{"formula": "Zr2Pt2InSb", "sg": "I-42d", "xc": "HSE06 + spin-orbit coupling", "thermoelectric power of the undoped crystal at 600 K with density-of-states scattering [uV/K]": 62, "thermoelectric power of the undoped crystal at 900 K with density-of-states scattering [uV/K]": -67}
{"formula": "ZnGa4As4S", "sg": "R3m", "case": "at 600 K", "xc": "r2SCAN meta-GGA", "frequency ω at which the normalized cumulative κL of 100 nm grains reaches 50% [cm⁻¹]": 70, "frequency ω at which the normalized cumulative κL of 100 nm grains reaches 90% [cm⁻¹]": 136}